Computed values

Crystal; Space group; Case; Theory; Magnetic moment per atom [μB/atom]
LaCmBr3Cl3; P-6, hexagonal; 1 + 1 superlattice; DFT (r2SCAN); 0.88